Computed values

Within ωB97M-V/SMD//B3LYP-D4 with no outer waters, the aqueous [VOF4(H2O)]⁻ ion (S = 0 state in a distorted octahedral environment) is found to have a lowest Wiberg index of any vanadium–fluorine bond of 0.63, a largest WBI among the V–F bonds of 0.64, a Wiberg bond index (WBI) of the V–oxo bond of 2.07 and a Wiberg bond order between V and coordinated water of 0.10.
aqueous [VOF2(HF)2(H2O)]⁺ (distorted octahedral, singlet) was studied in ωB97M-V/SMD//B3LYP-D4 with no outer waters, where its lowest Wiberg index of any vanadium–fluorine bond equals 0.83, its largest WBI among the V–F bonds equals 0.88, its lowest Wiberg bond order from V to HF equals 0.09, its highest Wiberg bond order from V to HF equals 0.17, its Wiberg bond index (WBI) of the V–oxo bond equals 2.27 and its Wiberg bond order between V and coordinated water equals 0.46.